Calculated properties

Crystal & Symmetry & Case & Theory & Remark & Result \\
\hline
Mn2Fe3 & Immm & (001) surface, 12.5-Å-thick slab & DFT-PBE & doubtful & mean distance to the nearest neighbour 2.418 Å; distance between the film's outermost nuclei 11.05 Å; shortest distance between two atoms 2.357 Å \\
Bi2SSeTe & R3m & free-standing 2D crystal, 2L & PBE+D3(BJ) & - & mean distance to the nearest neighbour 2.941 Å; height between the outermost atoms 16.56 Å; mean spacing of the layers 9.616 Å \\
CuPt & P4/mmm & (110) surface, 7.8-Å-thick slab & DFT-PBE & - & mean distance to the nearest neighbour 2.641 Å; distance between the film's outermost nuclei 5.812 Å; shortest distance between two atoms 2.625 Å \\
1T-titanium(IV) selenide & - & free-standing 2D crystal, 2L & r2SCAN+D3(BJ) & - & mean distance to the nearest neighbour 2.548 Å; height between the outermost atoms 9.144 Å; mean spacing of the layers 6.088 Å \\